First-principles data

Formula; Case; Functional; Remark; Result
bare Si0.5Ge0.5(100), with buckled dimers (p(2×2)); "Si atom (in F3Si; bonded to 3 F, and to Ge of the surface) of reacted SiF4 (split into F3Si (on Ge) and F (on Si)), coverage 0.82 per nm²"; r2SCAN ΔSCF on r2SCAN+rVV10 geometries; "not checked against measurements; one random arrangement of the alloy; other products may be lower"; "Si 2p3/2 CLS relative to Si coordinated to 4 F in an isolated SiF4 molecule -4.03 eV; initial-state Si 2p3/2 chemical shift referenced to Si bonded to 4 F atoms in the free SiF4 molecule -0.89 eV; Si 2p3/2 final-state shift (screening part only) vs. Si bonded to 4 F in SiF4(g) -3.14 eV"
clean monoclinic ZrO2(-111) slab; Si atom (bonded to 2 H and 2 Cl, and to O of the surface) of intact adsorbed SiH2Cl2, coverage = 0.75/nm2; HSE06 ΔSCF on r2SCAN+rVV10 geometries; "not checked against measurements; at best metastable, as a reacted form is lower"; chemical shift of the silicon 2p3/2 binding energy relative to Si with 2 H and 2 Cl neighbours in SiH2Cl2 vapour -1.84 eV
bare monoclinic HfO2(-111); "Si atom (in C3H9OSi; bonded to O and 3 C) of reacted SiMe3(OH) (split into C3H9OSi (on Hf) and H (on O)), coverage 0.76 per nm²"; r2SCAN ΔSCF on r2SCAN+rVV10 geometries; "not checked against measurements; other products may be lower"; "core-level Si 2p3/2 binding-energy shift (relative to Si bonded to O and 3 C in gaseous SiMe3(OH)) -1.05 eV; initial-state part of the Si 2p3/2 shift (relative to Si bonded to O and 3 C in gaseous SiMe3(OH)) 0.16 eV; final-state (screening) part of the Si 2p3/2 shift (relative to Si bonded to O and 3 C in gaseous SiMe3(OH)) -1.21 eV"
bare cubic TaN(100), distorted; Si atom (bonded to 2 H and 2 I, and to N of the surface) of intact adsorbed SiH2I2, coverage 0.65 per nm²; RPBE ΔSCF on r2SCAN+rVV10 geometries; "not checked against measurements; the thin slab distorts; the surface is metastable, as it has a lower form; the slab is probably too thin, so it may be 0.4 eV off; at best metastable, as a reacted form is lower"; Si 2p3/2 CLS (reference: Si bonded to 2 H and 2 I in SiH2I2 gas, adsorbate-free surface WF added) -2.94 eV
β-Si3N4(0001) slab terminated by 6.0 NH2 and 6.0 NH per square nanometer of surface; "Si atom (in Cl5H5HfN3Si2; bonded to 3 Cl and Si) of the adsorbed product of the step Hf-N-H* + Si2Cl6 → Hf-N-Si(SiCl3)Cl2* + HCl (earlier: HfCl4 binds at N-H and loses Cl as HCl, then NH3 replaces the grafted group's Cl with NH2, releasing HCl (three times); SiCl3 = trichlorosilyl), coverage = 0.67/nm2"; PBEsol ΔSCF on r2SCAN+rVV10 geometries; "not checked against measurements; the product may have lower forms"; ΔBE(Si 2p3/2) vs. Si bonded to 3 Cl and Si in Si2Cl6(g) -3.24 eV
wurtzite ZnO(10-10) face after fluorination to 11.9 F atoms per nm²; "Si atom (in Cl2HSi; bonded to H and 2 Cl, and to O of the surface) of reacted SiHCl3 (split into Cl2HSi (on O) and Cl (on Zn)), coverage = 0.75/nm2"; PBEsol ΔSCF on r2SCAN+rVV10 geometries; "not checked against measurements; the surface is metastable, as it has a lower form; other products may be lower"; shift in silicon 2p3/2 binding energy from that of silicon bonded to H and 3 Cl in SiHCl3 vapour -0.22 eV
pristine β-Ga2O3(010); Si atom (bonded to 3 C and N) of intact adsorbed SiMe3(NMe2), coverage = 0.73/nm2; HSE06 ΔSCF on r2SCAN+rVV10 geometries; "not checked against measurements; the surface is metastable, as it has a lower form"; binding-energy shift ΔEB of the Si 2p3/2 level from that of Si bound to N and 3 C in gaseous (CH3)3SiN(CH3)2 1.08 eV
pristine MgO (100) facet; "Si atom (in Cl3Si; bonded to 3 Cl, and to Mg of the surface) of the adsorbed product of the step Si2Cl6 → SiCl3* + SiCl3* (SiCl3 = trichlorosilyl), coverage = 0.71/nm2"; r2SCAN ΔSCF on r2SCAN+rVV10 geometries; "not checked against measurements; the product may have lower forms"; "ΔBE(Si 2p3/2) vs. Si bonded to 3 Cl and Si in Si2Cl6(g) -3.49 eV; initial-state Si 2p3/2 CLS vs. Si with 3 Cl and one Si as nearest neighbors in Si2Cl6 vapor -2.74 eV; ΔBE_final-state(Si 2p3/2) vs. Si bonded to 3 Cl and Si in Si2Cl6(g) -0.75 eV"